Calculated properties

6-layer WS2 with AbA BcB AbA BcB AbA BcB stacking, sites lettered from the bottom, anions in capitals by rev-vdW-DF2 (remark: not checked against measurements) -> mean electrostatic potential at layer 2's atoms minus layer 1's (from the bottom) -51.4 mV, mean electrostatic potential at layer 3's atoms minus layer 2's (from the bottom) 59.9 mV, mean electrostatic potential at layer 4's atoms minus layer 3's (from the bottom) -59.8 mV, mean electrostatic potential at layer 5's atoms minus layer 4's (from the bottom) 59.7 mV, mean electrostatic potential at layer 6's atoms minus layer 5's (from the bottom) -68.4 mV
a-InZnO (In:Zn = 5:1), O atom (neighbours In at 2.04 Å (which has 5 O), In at 2.07 Å (3 O), In at 2.13 Å (5 O); 2.86 Å from the defect) at an O vacancy (charge +1; the missing O was bonded to 1 In and 2 Zn; nearest metals In at 1.7 Å, Zn at 2.1 Å, Zn at 2.7 Å, In at 3.6 Å and In at 3.6 Å) by HSE06 on r²SCAN geometries (remark: a learned potential made the glass; this form is never the stable one in HSE06) -> net s spin on the atom (in its PAW sphere) 0.005 electrons, net p spin on the atom (in its PAW sphere) 0.052 electrons